First-principles data

1. magnesium zinc chloride Mg2ZnCl6 (space group C2/m), isolated sheet, layer count 2: DFT-LDA ionization energy 8.20 eV